First-principles data

Formula	Symmetry	Case	Method	Remark	Result
I substituting for one Ti atom at a depth of 3.1 Å in Si/Ti-terminated TiSi(210)	-	lattice parameters b < c < a, I relaxed off-site	rev-vdW-DF2	metastable, as a structure with a displaced host atom lies lower	height of I relative to the top atomic plane of the clean surface -2.35 Å; I displacement from the ideal lattice site 0.88 Å; nearest I–Ti separation 2.61 Å; nearest I–Si separation 2.66 Å; Bader charge on I -0.53 e; greatest distance moved by a host atom 1.05 Å
trigonal W2C	P-31m, No. 162	interstitial nitrogen (N(i)), most stable site, N replaces C and kicks it off its lattice site, N bonded to 6 W, displaced C off-lattice, N referenced to N2 gas	r²SCAN	not checked against measurements; the lowest interstitial has a host atom off its site, which may take a high barrier to reach; in the undisturbed crystal it would dissolve less, bind to vacancies more strongly and perhaps move faster	heat of solution without zero-point correction 0.95 eV; ZPE-corrected solution energy 0.97 eV
α-cristobalite SiO2(101) with 4.9 Si-H per 100 Å²	-	etch step (*O)3SiH + HF(g) + H2O(g) → (*O)2SiHF + *OH + H2O(g) (HF breaking the Si-O back bond, with H2O as the proton's relay), 1.63 nm² supercell	transition-state theory on HSE06-D3(BJ)//r2SCAN+rVV10 with a CCSD(T) cluster correction	r2SCAN+rVV10 missed its lab check on barriers	log10 of the rate constant in s⁻¹ for passage from the adsorbed state through the TS at 25 °C -6.2; log10 of the rate constant in s⁻¹ for passage from the adsorbed state through the TS at 250 °C 0.9; log10 of the rate constant in s⁻¹ for passage from the adsorbed state through the TS at 600 °C 4.6
bixbyite In2O3	Ia-3, No. 206	carbon–fluorine complex (C(O)–F(O)), charge state -1, C1 symmetry	r²SCAN	-	⟨d(C–In)⟩ over 4 In neighbors of the defect C 2.132 Å; ⟨d(F–In)⟩ over 2 In neighbors of the defect F 2.210 Å; total magnetic moment (spin contribution) 0 μB
amorphous In-Zn-O with In:Zn = 1:5	-	Zn atom (bonded to 4 O; 3.22 Å from the defect) at an O vacancy with one H 2.6 Å away (charge +1; as H on metal; the missing O was bonded to 1 In and 3 Zn; the metals nearest to the vacant site are Zn at 2.4 Å, Zn at 2.6 Å, Zn at 2.7 Å, In at 2.9 Å and Zn at 3.1 Å)	r²SCAN	not checked against measurements; a learned potential made the glass; includes a lasting rearrangement of the glass; without the cell's charged background, about 0.2 eV higher per unit of positive charge; with the core hole its sign may differ	initial-state zinc 1s core-electron binding energy minus its mean value in the film without defects 0.18 eV; initial-state ΔBE(Zn 1s) vs. the same atom without the defect 0.21 eV
one Zn_Si substitutional defect in the outermost atomic plane of the C49-TiSi2(021) surface with Si termination	-	axis setting a < c < b	BEEF-vdW on rescaled rev-vdW-DF2 geometries	the same calculation in rev-vdW-DF2 missed its lab check on pure metals; the real surface would probably be partly covered by its own adatoms; metastable, as the impurity lies lower away from the site	ΔE_sub (Zn from Zn(s), Si to Si(s)) 0.19 eV; energy of segregation from the corresponding site 5.4 Å deep to this site (negative if favorable) -0.45 eV
rhombohedral NbLiO3	R3c, No. 161	lithium-site scandium (Sc(Li))	DD-RSH-CAM	-	distance between Sc and its nearest neighbor O in the +2 charge state 2.06 Å; distance of the Sc atom from the lattice site, charge +2 0.00 Å; distance between Sc and its nearest neighbor O in the +1 charge state 2.05 Å; distance of the Sc atom from the lattice site, charge +1 0.03 Å
amorphous mixed oxide of indium, gallium and zinc in the atomic proportions 1:3:2	-	O atom (bonded to 1 In, 1 Ga and 2 Zn; 2.92 Å from the defect) at interstitial H (charge -1; as a hydroxyl; nearest metals Ga at 2.4 Å, Zn at 2.4 Å, In at 2.7 Å, Ga at 3.0 Å and Ga at 3.0 Å)	LAK on r2SCAN geometries	such values missed their lab check; a learned potential made the glass; metals trap two of the electrons, and in HSE06 such forms are almost never as stable as charge +1	¹⁷O quadrupole coupling constant (C_Q) -2.23 MHz
GaAlAs2 (P-4m2) with Te on 6.25% of the As sites (1.4×10²¹ cm⁻³)	-	ordered alloy, periodic array of neutral dopants, at the undoped r2SCAN lattice	r²SCAN	not checked against measurements	spin-orbit correction to the Fermi energy measured from the conduction band minimum of the undoped host with rigid bands at the same electron density -0.001 eV
fluorinated β-Ga2O3(010), with 2.9 terminal F and 8.7 bridging F per nm²	-	surface Ga atom (bonded to 2 O and 2 F, and to Cl of the adsorbate; 1.2 Å below the adsorbate-free surface's top heavy atom) beside reacted HfCl4 (split into Cl3Hf (on F and Ga) and Cl (on Ga)), coverage 0.73 per nm²	r2SCAN+rVV10	the surface is metastable, as it has a lower form; other products may be lower	distance from Ga to its nearest bonded O neighbour 1.84 Å; max. Ga-O bond distance 1.87 Å; distance from Ga to its nearest bonded F neighbour 1.98 Å; max. Ga-F bond distance 2.03 Å; length of the Ga-Cl bond to the adsorbed species 2.21 Å
beta-Si3N4 (0001) (clean surface)	-	F atom (bonded to Si of the surface; one of 2 alike) of reacted XeF2 (split into Xe (on Si) and 2 × F (on Si)), at a coverage of 0.67/nm²	r2SCAN ΔSCF on r2SCAN+rVV10 geometries	its lab check passed, but had no case like this; the surface is metastable, as it has a lower form; other products may be lower	EB(F 1s) (adsorbate-free surface E_vac = 0, calibrated to one experimental line) 691.29 eV
the aqueous cleavage of the Si-N bond of Si(NH2)3-NH2 (a cluster model of silicon nitride) by NH3	-	3 further explicit waters, etchant at 1 mol/L, associative path	ωB97M-V/C-PCM//B3LYP-D4	this method missed its lab check; ωB97M-V's Si-N barriers are far below those from measured etch rates	free energy of activation ΔG_act (25 °C, max. rise from reactants or any prior minimum) 87.5 kJ mol⁻¹; log₁₀(k_TST/s⁻¹) per bond (25 °C, [etchant] = 1 M) -2.5
4H-SiC	P63mc, No. 186	silicon-site scandium neighboring silicon-site vanadium, 4H polytype, charge +1, spin 1/2, on the quasi-cubic site of Si and the quasi-cubic site of Si, about C1 symmetry, nucleus: C with 3 Si at 1.86 to 1.88 Å and 1 Sc at 2.17 Å, with the most spin	HSE	-	¹³C hyperfine tensor eigenvalue with the smallest absolute value 4.79 MHz; ¹³C hyperfine tensor eigenvalue with the second-largest absolute value 4.87 MHz; largest-magnitude principal value of the ¹³C hyperfine tensor 164 MHz; core-polarization contribution to the ¹³C isotropic hyperfine coupling constant -61.2 MHz
polar orthorhombic (Pca21) HfO2 with La on 6.25% of the cation sites and compensating vacancies on 1.56% of the O sites	-	(111) film at +2% biaxial strain, one quasi-random Hf30La2O63 cell, uniform polarization reversal with oxygen crossing the cation planes, through Pbcm	r2SCAN+rVV10	-	V‡ per cation site 33.98 Å³; calculated electronic band gap (at the transition state) 4.03 eV
baddeleyite-type HfO2	-	niobium–strontium complex (Nb(Hf)–Sr(Hf)), charge 0, spin 1/2, about C1 symmetry, nucleus: Hf with 7 O at 1.97 to 2.41 Å, 2.09 Å from the atom with the most spin	DD-PBE0 on HSE06 geometries	this charge is never the stable one	local spin population from Voronoi analysis -0.013 electrons
Si-H bond oxidation by H2O2 in aqueous solution (Si cluster model SiH(SiH3)2-H)	-	concerted (one-step) oxidation with 1 M etchant and no further explicit water molecules	ωB97M-V/SMD//B3LYP-D4	this method missed its lab check	reactant complex (RC) electronic energy relative to infinitely separated reactants -12.0 kJ mol⁻¹; electronic energy of the transition state relative to the separated reactants (Si-O forms, H-O forms, Si-H breaks and O-O breaks) 127.5 kJ/mol; electronic energy of the exit-channel complex relative to the separated-reactant asymptote -435.7 kJ mol⁻¹
oxygen vacancy (V_O) close to the interface of ZnO(11-20) with amorphous Al2O3	-	3-coordinate site (bonded to Al) in a-Al2O3, 4.2 Å away from interface 2, electron chemical potential at the ZnO VBM, O2 molecules as reservoir	r²SCAN	one site in one model; not checked against measurements	formation energy (q = +1) 5.18 eV; formation energy (q = 0) 6.95 eV
diffusion of the interstitial F along the Σ11 (113)[1-10] symmetric tilt grain boundary in fluorite CoSi2	-	-	RPBE	not checked against measurements; some host atoms leave their sites in the lowest form	energy barrier to migration along [33-2] 2.90 eV
trigonal V2N	P-31m, No. 162	rhenium diffusion via vacancies, substituting for V, as a complex with a vacant V site	PBEsol on r2SCAN geometries	not checked against measurements	vacancy–solute binding energy, positive for attraction 0.43 eV
amorphous In-Ga-O with In:Ga = 2:1	-	O atom (bonded to 3 In at 2.06 to 2.15 Å), defect-free, melt-quenched sample 6	LAK on r2SCAN geometries	such values missed their lab check; a learned potential made the glass	¹⁷O quadrupole coupling constant (C_Q) 3.50 MHz
insertion TaCl5(g) + GeH2(g) → Ta(GeH2Cl)Cl4(g)	-	-	collision theory for hard spheres 5 Å across	not checked against measurements; no saddle was found, and the real rate may be far lower; may be far slower at low pressure	upper limit to log₁₀ k at 100 °C (high-pressure limit, k in cm³ molecule⁻¹ s⁻¹) -9.6; upper limit to log₁₀ k at 200 °C (high-pressure limit, k in cm³ molecule⁻¹ s⁻¹) -9.5; upper limit to log₁₀ k at 300 °C (high-pressure limit, k in cm³ molecule⁻¹ s⁻¹) -9.5; upper limit to log₁₀ k at 400 °C (high-pressure limit, k in cm³ molecule⁻¹ s⁻¹) -9.4
O vacancy near the interface of SiO2 on both polar faces of 4H-SiC	-	3.1 Å into the amorphous SiO2 from interface 1, the Si face, (0001), of 4H-SiC against SiO2, total charge 0, reaction: Si-Si + a free H atom → Si• + H-Si, or a bridge of H	HISS	one path at one site in one model; not checked against measurements	reverse energy barrier 2.38 eV
clean (10-10)-oriented AlN surface	-	C atom (in C10H24N3W; bonded to N and 3 C; one of 2 alike) of reacted W(NtBu)2(NMe2)2 (split into C10H24N3W (on Al and N) and C2H6N (on Al)), at a coverage of 0.59/nm²	HSE06 ΔSCF on r2SCAN+rVV10 geometries	its lab check passed, but had no case like this; other products may be lower	EB(C 1s) (adsorbate-free surface E_vac = 0, calibrated to one experimental line) 291.30 eV
SiH3Cl on the Si-terminated (110) surface of Mo3Si precovered with 7.4 Br/nm²	-	1.35 nm² surface supercell	rev-vdW-DF2	a rough estimate, and no saddle	energy for the molecule to squeeze through the adlayer, with the gas-phase molecule as zero 0.62 eV